Relaxed structures from a DFT study of N on C's site at the Si core of the Frank partial of vacancy type in SiC (P63mc)

They can include metastable forms and reference structures, such as a clean host or a free molecule. Learned potentials proposed many of the starting structures, and made any amorphous part.

The defect in the dipole's cell (C359NSi360, charge -1), relaxed in r2SCAN:
720
Lattice="15.9459 -19.0004 0.0069 16.0182 19.0004 0.1043 0 0 12.3107" pbc="T T T"
Si 19.475 -8.431 0.045
C 14.196 -6.488 0.045
C 21.254 -8.993 0.051
Si 24.799 -8.034 0.067
C 19.484 -6.543 0.063
Si 15.983 -5.928 0.059
Si 21.239 -5.857 0.067
C 16.03 -4.059 0.088
C 21.258 -3.992 0.081
C 10.708 -3.708 0.061
Si 17.795 -3.435 0.089
Si 12.548 -3.336 0.091
C 17.869 -1.564 0.113
Si 16.131 -0.933 0.13
Si 21.345 -0.898 0.101
C 21.229 0.919 0.149
Si 19.516 1.546 0.137
C 8.986 2.865 0.115
C 14.289 3.411 0.144
C 19.487 3.42 0.117
Si 10.731 3.747 0.144
Si 21.253 3.97 0.107
Si 16.03 4.056 0.127
C 10.688 5.606 0.109
Si 7.118 5.748 0.064
C 21.278 5.84 0.094
C 16.009 5.931 0.107
Si 12.458 6.377 0.109
Si 17.773 6.567 0.099
C 7.128 7.656 0.064
C 12.468 8.255 0.092
C 17.769 8.462 0.084
Si 10.66 8.685 0.085
Si 15.993 9.077 0.086
C 10.663 10.567 0.069
C 12.688 -1.51 0.167
Si 10.978 -0.87 0.222
C 16.111 0.931 0.151
Si 14.382 1.551 0.18
C 11.038 0.919 0.278
Si 9.219 1.023 0.389
Si 6.353 0.229 1.224
C 7.997 -3.32 1.407
Si 4.456 -2.308 1.425
C 4.491 -0.358 1.354
Si 0.788 0.323 1.448
C 16.784 -16.754 1.486
C 18.619 -14.2 1.525
C 13.231 -14.044 1.517
Si 15.03 -13.492 1.523
Si 20.407 -13.517 1.549
C 15.043 -11.572 1.546
C 9.733 -11.102 1.527
Si 13.286 -10.823 1.541
C 7.946 -8.391 1.506
Si 11.514 -8.149 1.541
C 6.165 -5.677 1.48
Si 7.97 -5.227 1.465
C 2.628 -2.903 1.457
C 6.348 2.285 1.48
Si 2.664 2.877 1.478
C 20.403 -11.587 1.574
Si 18.609 -10.994 1.562
C 18.6 -9.094 1.578
C 13.267 -8.93 1.556
C 23.926 -8.743 1.603
Si 16.831 -8.455 1.574
Si 22.121 -8.298 1.594
C 16.845 -6.567 1.596
C 22.123 -6.428 1.604
C 11.52 -6.266 1.555
Si 18.612 -5.933 1.603
Si 13.339 -5.832 1.586
Si 23.871 -5.693 1.604
C 18.647 -4.062 1.623
C 13.397 -3.983 1.626
C 23.855 -3.867 1.607
Si 15.183 -3.416 1.632
Si 20.398 -3.398 1.622
Si 9.816 -3.012 1.603
Si 25.504 -2.941 1.605
C 29.11 -2.933 1.595
C 20.489 -1.543 1.641
Si 24.222 -1.055 1.597
C 30.895 -0.307 1.576
N 25.287 0.464 1.573
Si 27.185 0.535 1.588
C 27.354 2.503 1.602
Si 29.183 3.017 1.603
Si 8.036 3.308 1.629
C 22.104 3.34 1.643
Si 23.884 3.785 1.609
C 8.029 5.22 1.615
C 23.937 5.639 1.614
C 18.641 5.929 1.639
Si 25.756 5.996 1.621
Si 9.777 6.1 1.641
Si 15.126 6.536 1.644
Si 20.42 6.497 1.631
C 9.797 7.984 1.626
Si 7.983 8.378 1.605
C 15.123 8.423 1.628
C 20.419 8.384 1.619
Si 23.995 8.716 1.617
Si 13.33 8.943 1.627
Si 18.658 9.072 1.62
C 13.319 10.843 1.612
C 18.643 10.973 1.607
Si 11.51 11.304 1.607
Si 22.203 11.41 1.605
Si 16.859 11.631 1.607
C 11.495 13.22 1.6
C 16.842 13.554 1.594
Si 13.217 14.09 1.597
Si 18.639 14.171 1.584
Si 14.971 16.754 1.579
C 15.274 -1.553 1.67
Si 13.548 -0.914 1.703
Si 18.729 -0.932 1.652
C 13.56 0.927 1.732
C 18.671 0.928 1.675
Si 22.196 1.473 1.681
Si 16.946 1.561 1.685
C 11.675 3.322 1.694
C 16.89 3.439 1.667
Si 13.408 3.991 1.68
Si 18.642 4.051 1.655
C 13.37 5.843 1.651
C 9.947 -1.18 1.791
Si 11.823 1.507 1.791
C 8.761 -0.07 2.038
C 7.28 -0.562 2.608
Si 7.179 -2.513 2.901
Si 3.564 0.305 2.928
C 14.043 -16.693 3.032
Si 15.873 -16.099 3.031
Si 8.847 -7.853 3.045
C 8.832 -5.952 3.021
Si 5.313 -4.951 3.012
C 5.345 -3.005 2.974
C 1.719 -0.325 2.973
C 3.586 2.237 3.007
Si 5.403 2.908 3.029
C 15.916 -14.173 3.058
Si 17.713 -13.556 3.068
Si 12.384 -13.299 3.061
C 17.719 -11.636 3.095
C 12.387 -11.384 3.077
Si 15.943 -10.969 3.09
Si 21.266 -10.881 3.121
Si 10.638 -10.573 3.068
C 15.937 -9.073 3.107
C 21.254 -8.993 3.127
C 10.602 -8.679 3.074
Si 14.179 -8.366 3.1
Si 19.475 -8.431 3.123
Si 24.799 -8.033 3.143
C 14.196 -6.488 3.122
C 19.484 -6.543 3.14
C 24.8 -6.162 3.143
Si 15.983 -5.928 3.137
Si 21.239 -5.857 3.145
Si 10.661 -5.573 3.094
Si 26.52 -5.257 3.145
C 10.708 -3.708 3.138
Si 22.997 -3.3 3.146
C 26.492 -3.327 3.143
Si 28.159 -2.332 3.135
C 23.165 -1.402 3.142
C 28.058 -0.271 3.115
Si 29.962 0.355 3.116
Si 24.417 1.264 3.12
C 24.717 3.086 3.131
C 5.384 4.872 3.08
Si 7.118 5.748 3.142
C 7.128 7.656 3.141
C 10.663 10.567 3.147
C 21.305 10.842 3.145
C 15.975 10.981 3.149
Si 14.175 11.554 3.148
Si 19.54 11.582 3.143
C 14.148 13.495 3.137
C 19.529 13.504 3.126
Si 15.929 14.187 3.131
C 15.904 16.116 3.117
Si 17.727 16.749 3.1
C 16.031 -4.059 3.166
C 21.258 -3.993 3.157
Si 17.796 -3.435 3.166
Si 12.548 -3.336 3.169
C 17.87 -1.564 3.191
C 12.688 -1.51 3.245
Si 16.131 -0.933 3.208
Si 21.35 -0.898 3.18
C 16.113 0.93 3.229
C 21.25 0.919 3.218
Si 19.529 1.544 3.209
C 8.985 2.865 3.192
Si 26.545 3.32 3.151
C 14.289 3.411 3.221
C 19.491 3.418 3.192
Si 10.731 3.747 3.222
Si 21.258 3.965 3.182
Si 16.031 4.056 3.205
C 26.608 5.246 3.158
C 10.687 5.606 3.187
C 21.28 5.837 3.168
C 16.009 5.93 3.185
Si 23.078 6.318 3.155
Si 12.458 6.377 3.187
Si 17.773 6.567 3.176
C 23.078 8.198 3.155
C 12.468 8.256 3.17
C 17.769 8.462 3.162
Si 10.66 8.686 3.162
Si 21.323 8.948 3.155
Si 15.993 9.077 3.163
Si 10.978 -0.87 3.299
Si 14.383 1.55 3.259
C 11.038 0.919 3.356
Si 9.219 1.023 3.467
Si 6.352 0.229 4.302
C 4.491 -0.358 4.431
Si 7.97 -5.227 4.542
C 7.997 -3.32 4.484
C 2.628 -2.903 4.535
Si 4.456 -2.307 4.503
Si 0.787 0.323 4.525
C 16.784 -16.753 4.563
C 18.619 -14.2 4.603
C 13.239 -14.035 4.595
Si 15.034 -13.487 4.602
Si 20.407 -13.517 4.627
C 15.045 -11.569 4.624
C 9.734 -11.101 4.604
Si 18.609 -10.994 4.64
Si 13.288 -10.822 4.619
C 13.267 -8.929 4.633
C 7.946 -8.39 4.584
Si 11.514 -8.148 4.619
C 11.52 -6.265 4.633
C 6.165 -5.677 4.558
C 25.308 0.458 4.613
C 6.347 2.285 4.558
Si 2.664 2.878 4.556
C 20.403 -11.587 4.651
C 18.6 -9.095 4.655
C 23.926 -8.744 4.68
Si 16.831 -8.455 4.652
Si 22.119 -8.301 4.671
C 16.845 -6.567 4.673
C 22.119 -6.434 4.682
Si 18.612 -5.933 4.681
Si 13.34 -5.832 4.663
Si 23.866 -5.702 4.682
C 18.648 -4.063 4.7
C 13.397 -3.983 4.703
C 23.844 -3.883 4.684
Si 15.183 -3.417 4.709
Si 20.4 -3.398 4.7
Si 9.816 -3.012 4.681
Si 25.493 -2.96 4.686
C 29.112 -2.932 4.673
C 15.274 -1.553 4.747
C 20.491 -1.543 4.718
Si 24.229 -1.078 4.68
Si 18.732 -0.933 4.729
C 30.895 -0.306 4.652
Si 27.198 0.531 4.661
C 27.378 2.524 4.68
Si 29.19 3.027 4.682
Si 8.036 3.308 4.706
C 22.1 3.348 4.722
C 16.892 3.439 4.744
Si 23.885 3.783 4.686
Si 18.644 4.049 4.731
C 8.029 5.22 4.693
C 23.939 5.638 4.688
C 13.37 5.842 4.729
C 18.642 5.928 4.716
Si 25.757 5.998 4.699
Si 9.777 6.1 4.718
Si 15.126 6.536 4.722
Si 20.421 6.495 4.707
C 9.798 7.984 4.703
Si 7.983 8.378 4.683
C 15.123 8.423 4.705
C 20.419 8.384 4.696
Si 23.995 8.716 4.695
Si 13.33 8.943 4.705
Si 18.658 9.072 4.697
C 13.319 10.844 4.689
C 18.643 10.973 4.685
Si 11.51 11.305 4.684
Si 22.203 11.41 4.682
Si 16.859 11.631 4.685
C 11.495 13.22 4.677
C 16.842 13.555 4.671
Si 13.217 14.091 4.675
Si 18.639 14.171 4.662
Si 14.972 16.755 4.657
Si 13.548 -0.915 4.78
C 13.56 0.927 4.809
C 18.682 0.928 4.75
Si 22.197 1.485 4.772
Si 16.953 1.561 4.761
C 11.675 3.322 4.771
Si 13.408 3.991 4.757
C 9.947 -1.18 4.868
Si 11.823 1.507 4.869
C 8.761 -0.07 5.116
C 7.28 -0.563 5.686
Si 7.179 -2.513 5.979
Si 3.563 0.305 6.006
C 14.047 -16.691 6.111
Si 15.874 -16.098 6.109
C 15.917 -14.172 6.136
Si 17.714 -13.555 6.146
Si 12.385 -13.297 6.138
Si 10.638 -10.572 6.146
Si 8.847 -7.853 6.122
C 8.832 -5.952 6.099
Si 5.313 -4.951 6.09
C 5.345 -3.005 6.052
C 1.718 -0.325 6.051
Si 24.466 1.26 6.139
C 3.586 2.237 6.085
Si 5.403 2.908 6.107
C 17.72 -11.636 6.172
C 12.388 -11.382 6.155
Si 15.944 -10.968 6.168
Si 21.266 -10.882 6.199
C 15.937 -9.073 6.185
C 21.253 -8.995 6.205
C 10.602 -8.678 6.152
Si 14.179 -8.365 6.178
Si 19.474 -8.432 6.2
Si 24.799 -8.035 6.221
C 14.196 -6.487 6.2
C 19.482 -6.545 6.218
C 24.801 -6.165 6.221
Si 15.983 -5.928 6.214
Si 21.237 -5.86 6.222
Si 10.661 -5.573 6.171
Si 26.521 -5.257 6.223
C 16.031 -4.059 6.243
C 21.253 -3.998 6.235
C 10.708 -3.708 6.216
Si 17.796 -3.435 6.244
Si 12.548 -3.336 6.246
Si 22.991 -3.308 6.225
C 26.494 -3.33 6.222
Si 28.16 -2.326 6.212
C 23.154 -1.419 6.221
C 28.081 -0.27 6.198
Si 29.963 0.355 6.198
C 24.713 3.097 6.216
Si 26.546 3.322 6.224
C 5.384 4.872 6.158
C 26.609 5.25 6.236
Si 7.118 5.748 6.22
C 21.279 5.84 6.246
Si 23.079 6.317 6.232
C 7.128 7.656 6.219
C 23.079 8.197 6.232
C 12.468 8.255 6.247
C 17.769 8.461 6.239
Si 10.66 8.685 6.24
Si 21.324 8.948 6.233
Si 15.993 9.077 6.241
C 10.663 10.567 6.224
C 21.305 10.842 6.223
C 15.975 10.981 6.227
Si 14.175 11.554 6.226
Si 19.54 11.582 6.221
C 14.148 13.495 6.215
C 19.528 13.504 6.204
Si 15.929 14.188 6.209
C 15.904 16.117 6.195
Si 17.727 16.75 6.177
C 17.87 -1.564 6.267
C 12.688 -1.511 6.322
Si 16.132 -0.934 6.285
Si 21.353 -0.901 6.26
C 16.115 0.93 6.304
C 21.252 0.919 6.305
Si 19.531 1.545 6.291
Si 14.384 1.55 6.335
C 8.985 2.865 6.27
C 14.29 3.411 6.298
C 19.49 3.419 6.271
Si 10.731 3.747 6.299
Si 21.256 3.969 6.261
Si 16.031 4.056 6.282
C 10.687 5.606 6.264
C 16.01 5.93 6.262
Si 12.458 6.377 6.264
Si 17.773 6.567 6.253
Si 10.978 -0.87 6.377
C 11.038 0.919 6.434
Si 9.219 1.023 6.544
Si 6.352 0.229 7.38
C 4.49 -0.358 7.509
C 16.785 -16.753 7.641
C 6.165 -5.677 7.636
Si 7.97 -5.227 7.62
C 7.997 -3.32 7.562
C 2.627 -2.903 7.612
Si 4.456 -2.307 7.581
Si 0.787 0.323 7.604
C 6.347 2.285 7.636
Si 2.664 2.878 7.634
C 18.62 -14.2 7.681
C 13.239 -14.036 7.673
Si 15.034 -13.487 7.679
Si 20.407 -13.517 7.705
C 15.045 -11.568 7.702
C 20.403 -11.587 7.729
C 9.733 -11.1 7.682
Si 18.609 -10.995 7.718
Si 13.288 -10.822 7.697
C 18.599 -9.095 7.734
C 13.267 -8.929 7.711
Si 16.831 -8.455 7.73
C 7.945 -8.391 7.661
Si 22.119 -8.302 7.749
Si 11.514 -8.148 7.697
C 11.52 -6.265 7.711
Si 13.34 -5.832 7.741
C 30.898 -0.306 7.733
C 25.289 0.461 7.703
Si 27.19 0.528 7.733
C 16.841 13.555 7.749
Si 18.639 14.172 7.74
Si 14.971 16.756 7.735
C 23.926 -8.745 7.758
C 16.845 -6.567 7.751
C 22.118 -6.436 7.76
Si 18.611 -5.934 7.759
Si 23.866 -5.704 7.76
C 18.646 -4.063 7.779
C 13.397 -3.983 7.781
C 23.843 -3.888 7.763
Si 15.183 -3.417 7.787
Si 20.397 -3.399 7.777
Si 9.816 -3.012 7.759
Si 25.49 -2.96 7.761
C 29.111 -2.932 7.751
C 15.274 -1.553 7.824
C 20.487 -1.544 7.796
Si 24.223 -1.078 7.75
Si 18.73 -0.933 7.807
C 18.676 0.928 7.828
Si 16.949 1.561 7.838
C 27.375 2.522 7.757
Si 29.189 3.026 7.758
Si 8.036 3.308 7.784
C 11.676 3.322 7.849
C 16.891 3.439 7.821
C 22.096 3.351 7.802
Si 23.883 3.784 7.763
Si 13.408 3.99 7.834
Si 18.643 4.05 7.809
C 8.029 5.219 7.771
C 23.937 5.64 7.768
C 13.37 5.842 7.806
C 18.641 5.929 7.793
Si 25.756 5.998 7.776
Si 9.777 6.099 7.796
Si 15.127 6.536 7.799
Si 20.42 6.498 7.784
C 9.798 7.983 7.781
Si 7.983 8.378 7.76
C 15.123 8.423 7.783
C 20.419 8.385 7.773
Si 23.995 8.716 7.772
Si 13.33 8.943 7.783
Si 18.658 9.072 7.775
C 13.319 10.843 7.767
C 18.642 10.973 7.763
Si 11.511 11.304 7.762
Si 22.203 11.41 7.76
Si 16.859 11.632 7.763
C 11.496 13.218 7.755
Si 13.217 14.092 7.752
C 9.947 -1.18 7.946
Si 13.548 -0.915 7.857
C 13.56 0.927 7.885
Si 11.824 1.507 7.946
Si 22.184 1.488 7.867
C 8.761 -0.07 8.194
C 7.28 -0.562 8.763
C 5.345 -3.005 9.129
Si 7.179 -2.513 9.057
C 1.717 -0.325 9.13
Si 3.563 0.305 9.084
C 14.045 -16.691 9.188
Si 15.873 -16.098 9.187
C 15.917 -14.172 9.213
Si 17.714 -13.555 9.223
Si 12.383 -13.298 9.214
C 12.387 -11.383 9.232
Si 15.944 -10.968 9.246
Si 10.638 -10.573 9.224
C 10.601 -8.679 9.23
Si 8.847 -7.854 9.2
C 8.832 -5.952 9.177
Si 10.661 -5.573 9.249
Si 5.313 -4.951 9.168
Si 24.45 1.262 9.221
C 3.586 2.237 9.163
Si 5.403 2.908 9.184
C 5.384 4.872 9.236
C 17.719 -11.636 9.25
Si 21.266 -10.883 9.277
C 15.937 -9.073 9.263
C 21.253 -8.995 9.283
Si 14.179 -8.365 9.256
Si 19.474 -8.432 9.278
Si 24.799 -8.035 9.299
C 14.196 -6.488 9.278
C 19.482 -6.546 9.295
C 24.8 -6.165 9.3
Si 15.983 -5.928 9.293
Si 21.237 -5.861 9.299
Si 26.52 -5.257 9.3
C 16.03 -4.059 9.321
C 21.253 -3.998 9.313
C 10.708 -3.708 9.294
Si 17.796 -3.435 9.322
Si 12.548 -3.336 9.324
Si 22.99 -3.307 9.3
C 26.493 -3.331 9.298
Si 28.158 -2.326 9.289
C 17.869 -1.564 9.345
C 23.151 -1.417 9.298
Si 21.35 -0.901 9.336
C 28.071 -0.27 9.279
Si 29.958 0.355 9.276
C 8.986 2.865 9.348
C 24.708 3.095 9.296
Si 26.543 3.319 9.298
C 19.486 3.42 9.349
Si 21.251 3.974 9.337
C 26.607 5.248 9.313
C 10.688 5.606 9.342
Si 7.118 5.748 9.298
C 21.278 5.843 9.324
C 16.009 5.93 9.34
Si 23.078 6.316 9.311
Si 12.458 6.376 9.342
Si 17.773 6.567 9.331
C 7.128 7.656 9.297
C 23.079 8.197 9.311
C 12.468 8.255 9.325
C 17.769 8.462 9.317
Si 10.66 8.685 9.318
Si 21.323 8.947 9.311
Si 15.993 9.077 9.318
C 10.663 10.566 9.302
C 21.305 10.842 9.301
C 15.975 10.981 9.305
Si 14.175 11.554 9.303
Si 19.54 11.582 9.299
C 14.147 13.495 9.293
C 19.529 13.504 9.282
Si 15.928 14.188 9.287
C 15.903 16.117 9.274
Si 17.726 16.75 9.256
C 12.688 -1.51 9.4
Si 16.131 -0.933 9.363
C 16.112 0.931 9.382
C 21.235 0.918 9.384
Si 19.519 1.546 9.37
Si 14.382 1.55 9.412
C 14.289 3.411 9.376
Si 10.731 3.747 9.377
Si 16.031 4.056 9.36
Si 10.978 -0.87 9.454
C 11.038 0.919 9.511
Si 9.219 1.023 9.622
Si 6.353 0.229 10.457
C 7.997 -3.32 10.64
C 4.491 -0.358 10.587
C 16.783 -16.753 10.719
C 13.237 -14.037 10.75
C 7.946 -8.391 10.739
C 6.165 -5.677 10.713
Si 7.97 -5.227 10.698
C 2.628 -2.903 10.69
Si 4.456 -2.308 10.659
Si 0.785 0.323 10.683
C 6.348 2.285 10.713
Si 2.663 2.877 10.712
C 18.619 -14.2 10.759
Si 15.032 -13.488 10.756
Si 20.407 -13.517 10.783
C 15.044 -11.569 10.779
C 20.403 -11.587 10.807
C 9.733 -11.103 10.76
Si 18.609 -10.995 10.796
Si 13.287 -10.823 10.775
C 18.6 -9.095 10.812
C 13.267 -8.93 10.789
C 23.925 -8.744 10.836
Si 16.831 -8.455 10.808
Si 22.119 -8.301 10.827
Si 11.514 -8.149 10.774
C 16.845 -6.567 10.829
C 22.119 -6.434 10.837
C 11.52 -6.266 10.789
Si 18.611 -5.934 10.836
Si 13.339 -5.832 10.819
Si 23.865 -5.702 10.838
C 23.843 -3.884 10.841
Si 9.816 -3.012 10.836
Si 25.492 -2.961 10.835
C 29.11 -2.931 10.829
Si 24.224 -1.081 10.822
C 30.89 -0.306 10.813
C 25.279 0.465 10.806
Si 27.18 0.531 10.811
C 27.372 2.521 10.833
Si 29.187 3.025 10.834
Si 23.879 3.779 10.841
C 8.029 5.219 10.848
C 23.937 5.635 10.849
Si 7.983 8.378 10.838
C 13.319 10.843 10.845
C 18.643 10.973 10.84
Si 11.51 11.304 10.84
Si 22.203 11.41 10.838
Si 16.859 11.631 10.84
C 11.495 13.22 10.833
C 16.842 13.554 10.827
Si 13.217 14.091 10.83
Si 18.639 14.171 10.818
Si 14.97 16.755 10.813
C 18.647 -4.063 10.857
C 13.397 -3.983 10.859
Si 15.183 -3.416 10.865
Si 20.398 -3.399 10.855
C 15.274 -1.553 10.902
C 20.487 -1.544 10.874
Si 13.548 -0.914 10.935
Si 18.729 -0.933 10.885
C 18.67 0.928 10.907
Si 22.161 1.492 10.933
Si 16.945 1.561 10.917
Si 8.036 3.308 10.862
C 11.675 3.322 10.927
C 16.89 3.439 10.9
C 22.09 3.354 10.877
Si 13.408 3.991 10.912
Si 18.642 4.051 10.888
C 13.37 5.842 10.884
C 18.641 5.93 10.872
Si 25.755 5.995 10.853
Si 9.777 6.099 10.874
Si 15.126 6.536 10.877
Si 20.42 6.497 10.864
C 9.798 7.984 10.859
C 15.123 8.423 10.861
C 20.419 8.385 10.852
Si 23.995 8.716 10.85
Si 13.33 8.943 10.86
Si 18.658 9.072 10.853
C 9.947 -1.18 11.024
C 13.56 0.927 10.963
Si 11.823 1.507 11.024
C 8.761 -0.07 11.271
C 7.281 -0.562 11.841
Si 7.18 -2.513 12.134
Si 5.313 -4.951 12.245
C 5.345 -3.005 12.207
C 1.718 -0.326 12.207
Si 3.564 0.304 12.161
C 3.586 2.237 12.241
C 14.041 -16.693 12.266
Si 15.872 -16.099 12.265
C 15.915 -14.173 12.291
Si 17.713 -13.556 12.301
Si 12.381 -13.301 12.292
C 17.719 -11.636 12.328
C 12.386 -11.385 12.31
Si 15.943 -10.97 12.323
Si 10.637 -10.573 12.301
C 15.937 -9.074 12.341
C 10.601 -8.679 12.307
Si 14.179 -8.366 12.334
Si 8.847 -7.854 12.278
C 8.832 -5.952 12.254
Si 10.661 -5.573 12.327
Si 24.375 1.268 12.284
Si 5.403 2.908 12.262
C 5.384 4.872 12.314
Si 17.727 16.749 12.333
Si 21.266 -10.882 12.354
C 24.8 -6.162 12.377
Si 26.52 -5.258 12.378
Si 22.996 -3.299 12.38
C 26.491 -3.328 12.376
Si 28.155 -2.332 12.367
C 23.162 -1.398 12.378
C 28.042 -0.27 12.364
Si 29.956 0.356 12.357
C 24.709 3.081 12.38
Si 26.539 3.315 12.371
C 26.605 5.242 12.391
Si 23.078 6.317 12.389
C 23.078 8.197 12.388
Si 21.323 8.948 12.389
C 21.305 10.842 12.378
C 15.975 10.981 12.382
Si 14.175 11.554 12.381
Si 19.54 11.582 12.376
C 14.148 13.495 12.37
C 19.529 13.504 12.359
Si 15.929 14.187 12.364
C 15.904 16.116 12.351
